First-principles data

Q: What does DFT-HSE06 give for Pt₃Te₂ (#155)?
A: The D(E) averaged from about 0.2 eV below to about 0.2 eV above EF is 0.259 states/eV per atom, the Voigt–Reuss–Hill shear modulus is 42.05 GPa, the Hill-averaged Young's modulus is 112.6 GPa, the elastic stiffness coefficient c11 is 182.5 GPa, the elastic stiffness coefficient c12 is 107.5 GPa and the elastic stiffness coefficient c13 is 71.10 GPa.

Q: What does SCAN give for MgZr₃ (#221)?
A: The D(E) averaged from about 0.2 eV below to about 0.2 eV above EF is 1.085 states/eV per atom.

Task: estimate the TM result for Cu₃VS₄ (#215).
Answer: D(E) averaged from about 0.2 eV below to about 0.2 eV above EF 0.181 states/eV per atom

Q: What does HSEsol give for Ir₅CuAl₄ (#123) (cell parameters taken from Ni₅CuAl₄)?
A: The D(E) averaged from about 0.2 eV below to about 0.2 eV above EF is 0.151 states/eV per atom.

Q: What does DFT-PBEsol give for Pd2InAl (P4/mmm)?
A: The D(E) averaged from about 0.2 eV below to about 0.2 eV above EF is 0.335 states/eV per atom, the Voigt–Reuss–Hill shear modulus is 45.79 GPa, the Hill-averaged Young's modulus is 124.5 GPa, the elastic stiffness coefficient c11 is 189.4 GPa, the elastic stiffness coefficient c12 is 132.6 GPa and the elastic stiffness coefficient c13 is 125.0 GPa.

Task: estimate the DFT-r2SCAN result for Co₂HfSi₂ (#139) ((100) plane strained biaxially by +0.75%).
Answer: D(E) averaged from about 0.2 eV below to about 0.2 eV above EF 0.424 states/eV per atom, E_strain 1.690 meV per atom and average in-plane normal stress (+ tensile, − compressive) 2.784 GPa

Q: What does AM05 give for CsWBr₆ (#166) ((0001) plane strained biaxially by +4.5%)?
A: The D(E) averaged from about 0.2 eV below to about 0.2 eV above EF is 1.451 states/eV per atom.

Task: estimate the optB88-vdW result for HfSb₂ (#129) (under +6.75% shear between [110] and [001]).
Answer: D(E) averaged from about 0.2 eV below to about 0.2 eV above EF 0.346 states/eV per atom, E_strain 9.305 meV per atom and shear stress τ 1.884 GPa

Q: What does AM05 give for BaZn (#221)?
A: The D(E) averaged from about 0.2 eV below to about 0.2 eV above EF is 0.759 states/eV per atom and the mean Fermi velocity ⟨vF⟩ is 6.222 10⁵ m/s.

Q: What does DFT-PBEsol give for SnGeSi (P3m1) (+2% biaxial strain in the (0001) plane, other dimensions held)?
A: The D(E) averaged from about 0.2 eV below to about 0.2 eV above EF is 0.051 states/eV per atom, the E_strain is 9.383 meV per atom and the average in-plane normal stress (+ tensile, − compressive) is 2.812 GPa.

Task: estimate the DFT-HSE06 result for Hf₃Mo (#71).
Answer: D(E) averaged from about 0.2 eV below to about 0.2 eV above EF 0.657 states/eV per atom, mean Fermi velocity ⟨vF⟩ 4.579 10⁵ m/s, Voigt–Reuss–Hill shear modulus 66.08 GPa, Hill-averaged Young's modulus 169.0 GPa, Poisson's ratio (Voigt–Reuss–Hill average) 0.278 and isotropic aggregate VP 4.115 km/s

Q: What does TASK give for CuC₂N₂Te₂ (#2)?
A: The D(E) averaged from about 0.2 eV below to about 0.2 eV above EF is 0.112 states/eV per atom.

Task: estimate the mBEEF result for Pt₂AgGa (#123).
Answer: D(E) averaged from about 0.2 eV below to about 0.2 eV above EF 0.226 states/eV per atom and mean Fermi velocity ⟨vF⟩ 10.77 10⁵ m/s

Q: What does vdW-DF3-opt1 give for InY₂Ag (#123)?
A: The D(E) averaged from about 0.2 eV below to about 0.2 eV above EF is 0.793 states/eV per atom, the mean Fermi velocity ⟨vF⟩ is 3.222 10⁵ m/s, the Voigt–Reuss–Hill shear modulus is 31.05 GPa, the Hill-averaged Young's modulus is 81.30 GPa, the elastic stiffness coefficient c11 is 96.45 GPa and the elastic stiffness coefficient c12 is 51.94 GPa.

Q: What does LAK give for CdPtNiPb (#216)?
A: The D(E) averaged from about 0.2 eV below to about 0.2 eV above EF is 0.579 states/eV per atom and the mean Fermi velocity ⟨vF⟩ is 5.085 10⁵ m/s.

Q: What does r2SCAN+D3(BJ)-ATM give for Ag₂Rh₅ (#139) (uniaxially strained by +2% along [001])?
A: The D(E) averaged from about 0.2 eV below to about 0.2 eV above EF is 1.107 states/eV per atom, the E_strain is 3.261 meV per atom and the longitudinal stress in uniaxial tension (+) or compression (−) is 3.565 GPa.